DFT results

| Crystal | Space group | System | Method | Remark | Density of states within about 0.4 eV of the Fermi level [states/eV per atom] |
|---|---|---|---|---|---|
| tetragonal Al4ScY3 | P4/mmm | - | r2SCAN+D3(BJ) | - | 0.440 |
| orthorhombic Co2MoTi3Si3 | Amm2 | - | HSE12s | - | 0.340 |
| rhombohedral Y4SrSe5 | R-3m | neutral V_Y defect (site 1 of 2), 30-site supercell | DFT (r2SCAN) | - | 0.340 |
| 2H-NbS2 | - | Br_S defect, Br doping level: 2.78% | r2SCAN+rVV10 | doubtful: the cells may differ in a second way, such as a distortion that only some of them made, so their differences needn't come from the stated change | 0.600 |
| SrZn3Ga2 | P6/mmm | - | DFT (PBEsol) | - | 0.341 |
| rhombohedral InCaB2O6 | R-3 | Si_B defect, 1/8 substitution | DFT (PBEsol) | - | 0.455 |
| orthorhombic GaZnBa | Pnma | neutral V_Ga defect, 24-site supercell | hybrid DFT (HSE06) | - | 0.486 |
| monoclinic Sn2Ge3 | C2 | In_Sn defect (next to 2 Ge and 2 Sn), 1/12 substitution | hybrid DFT (HSE06) | - | 0.151 |